- CuPdNiSn [F-43m, No. 216]: PET-OMat-S (machine-learned potential) formation energy -0.23 eV/atom